First-principles data

Formula	Space group	Theory	εs
tetragonal RbKLi₂Se₂	P4mm	LDA	8.2